Calculated properties

CaFeCoP2 (100) (#119), film thickness 3.8 Å; DFT-PBE (remark: doubtful); calculated VBM–CBM gap: 0.00 eV
YCd2Si2 (#164); DFT-PBE; calculated VBM–CBM gap: 0.00 eV
Ru2PAs (Pmc21); DFT-PBE; calculated VBM–CBM gap: 0.00 eV
zinc-blende Si0.5Ge0.5 (110) (#216), 6.0 Å film with H-terminated surfaces; RPBE; calculated VBM–CBM gap: 1.63 eV; vs lab value: Si0.5Ge0.5 (alloy, amorphous): optical gap 1.43 eV (film, hydrogenated a-Si,Ge:H, about 50 at.% Ge, magnetron sputtered, Tauc plot)